First-principles data

Within vdW-DF3-opt2, Rb2Ag2SeTe (space group P-6m2) (-3% biaxial strain in the (10-10) plane, other dimensions held) is found to have a lowest optical phonon at the zone centre (negative if imaginary) of 42.45 cm⁻¹.

SnPtBa (space group No. 187) was studied in DFT-HSE06, where its lowest optical phonon at the zone centre (negative if imaginary) equals 60.15 cm⁻¹.

LiCsTeCl6 (space group No. 149) (pressurized to 4 GPa) was studied in DFT-r2SCAN, where its lowest optical phonon at the zone centre (negative if imaginary) equals -43.16 cm⁻¹, its mean electronic relative permittivity equals 3.480, its long-wavelength refractive index (mean over directions) equals 1.866 and its birefringence (extraordinary less ordinary index) equals -0.046.

Within r²SCAN+D3(BJ), 1T-niobium(IV) telluride (uniaxial [11-20] strain of +2.25%, laterally clamped) is found to have a lowest optical phonon at the zone centre (negative if imaginary) of 110.8 cm⁻¹.

Within DFT-PBEsol, Al4CN2O (space group No. 121) (pressurized to 12 GPa) is found to have a lowest optical phonon at the zone centre (negative if imaginary) of 299.3 cm⁻¹, a mean lattice thermal conductivity at 300 K of 139.1 W/(m K), a lattice thermal conductivity across the c axis at 300 K of 140.7 W/(m K), a lattice thermal conductivity along the c axis at 300 K of 135.8 W/(m K) and a mean lattice thermal conductivity at 300 K with a single isotope of each element of 139.3 W/(m K).

Within DFT-r2SCAN, Pd2SrRaO6 (space group No. 156) is found to have a lowest optical phonon at the zone centre (negative if imaginary) of -40.64 cm⁻¹, a mean electronic relative permittivity of 5.203, a long-wavelength refractive index (mean over directions) of 2.281 and a birefringence (extraordinary less ordinary index) of 0.684.

Within DFT-PBEsol, TaPd2Al (space group P4/mmm) (+2% biaxial strain in the (001) plane) is found to have a lowest optical phonon at the zone centre (negative if imaginary) of 117.6 cm⁻¹.

Within DFT-PBEsol, Zn7HgS8 (space group No. 156) is found to have a lowest optical phonon at the zone centre (negative if imaginary) of 23.31 cm⁻¹.